Ge(100)-p(2×2) + 12.5 O/nm², adsorbed on the bare buckled-dimer surface, lateral cell area of 1.28 nm²
functional: HSE06//r2SCAN+rVV10
remark: a rebuilt layer, which a real surface needn't reach; r2SCAN+rVV10 missed its lab check on level shifts
highest occupied level of the slab (relative to vacuum): -5.33 eV
lowest unoccupied level of the slab (relative to vacuum): -3.54 eV

the aqueous equilibrium [Cr(H2O)6]³⁺ + Cl⁻ ⇌ [CrCl(H2O)5]²⁺ + H2O
functional: r2SCAN-D4/SMD//B3LYP-D4 with 12 explicit outer waters
remark: the same calculation in ωB97M-V/SMD missed its lab check; the method's mean absolute error on like measurements is 1.9 log units
log10 of the binding constant at 25 °C: -0.8

bare, unpassivated (101) surface of the anatase polymorph of TiO2, surface Ti atom (bonded to 5 O, and to F of the adsorbate; 0.7 Å below the adsorbate-free surface's top heavy atom; one of 2 alike) beside reacted MoF6 (split into F5Mo (on O and Ti) and F (on Ti)), adsorption density 0.86 nm⁻²
functional: HSE06 ΔSCF on r2SCAN+rVV10 geometries
remark: its lab check passed, but had no case like this; its calibration, in a metal, may not carry over; other products may be lower; less sure for a transition metal in a compound
core-level Ti 2p3/2 binding energy (from the vacuum level of the adsorbate-free surface, calibrated to one measured line): 463.63 eV

moly disilicide (space group I4/mmm, tetragonal), Ti replacing Si
functional: r2SCAN
remark: not checked against measurements
formation energy relative to that of Ti's most stable site (extreme Mo-rich limit, where a native defect costs no energy): 0.00 eV
formation energy relative to that of Ti's most stable site (extreme Si-rich limit, where a native defect costs no energy): 5.67 eV
formation energy relative to that of Ti's most stable site (chemical potentials midway between their two extremes): 1.25 eV

bare Ru(0001) slab, HfCl4 adsorbed on a full inhibitor layer of isopropanol (bound by iPrOH → C3H7O* + ½ H2; 3.8 per nm²), less one molecule per cell,, 1.57 nm² supercell, gas pressure 10 Pa
functional: transition-state theory on r2SCAN+rVV10
remark: not checked against measurements; the inhibitors move aside, over an unknown barrier; with estimated vibrations
log10 of the equilibrium fractional coverage by the intact molecule, ignoring reactions (250 °C): 0.0

monoclinic hafnium(IV) oxide (space group P2_1/c, monoclinic), Ru interstitial, charge +2, spin 1, about Ci symmetry, nucleus: Hf with 7 O at 2.03 to 2.23 Å, 3.8 Å from the atom with the most spin, mean of 2 alike
functional: PBEsol on HSE06 geometries
remark: the ground state is unsure
net spin on the atom (in its Voronoi cell): 0.005 electrons

reaction Pt(cyclo[CCHCHCHCH])* → Pt* + cyclo[CCHCHCHCH]* on Si-terminated PtSi(011) (axes b < a < c)
functional: RPBE//rev-vdW-DF2
remark: this method puts whole depositions too far uphill
reaction energy (each species adsorbed separately): 0.31 eV

polar orthorhombic (space group No. 29) ZrO2 co-substituted with Y (6.25% of cation sites) and Ge (3.12% of cation sites) plus compensating O-site vacancies (1.56% of O sites), stress-free cell, one SQS of composition Zr29Y2GeO63, uniform +P to -P reversal, polar ↔ spacer layers
functional: HSE06 on r2SCAN+rVV10 geometries
computed band gap (at the transition state): 5.23 eV

P21/c monoclinic HfO2 with cation-site Sc (6.25%) and anion-site F (3.12%), 0 GPa, Hf30Sc2O62F2 quasirandom supercell, single configuration
functional: LDA
remark: not checked against measurements
mean optical permittivity: 4.91

an isolated pair of neutral Ni and Sn atoms, lowest electronic state found, head-on collision, by centre-of-mass energy
functional: scalar-relativistic CCSD(T)
remark: not checked against measurements; a point of its curve is missing
distance of closest approach (at 30 eV): 1.352 Å

SiMe3(NHSiMe3) adsorbed on bare β-Mo2N(001), coverage 0.69 per nm², intact
functional: vdW-DF2
remark: the same calculation in r2SCAN+rVV10 missed its lab check; the surface is metastable, as it has a lower form; at best metastable, as a reacted form is lower in r2SCAN+rVV10
adsorption energy (negative if bound): -0.65 eV

bare Mo(110) slab, reaction SiH2(NEt2)2 → SiH(NEt2)2* + H* (SiH2(NEt2)2 = bis(diethylamino)silane) at a full inhibitor layer of butanethiol (bound by BuSH → C4H9S* + ½ H2; 5.9 per nm²), 1.54 nm² supercell, gas pressure 10 Pa
functional: transition-state theory on r2SCAN+rVV10
remark: not checked against measurements; a surface atom is drawn up, over an unknown barrier; from a constrained structure, not a true saddle; with estimated vibrations
log10 of the prefactor of the reaction from the adsorbed state in s⁻¹ (250 °C): 11.7
log10 of the rate constant of the reaction from the adsorbed state in s⁻¹ (250 °C): -50.2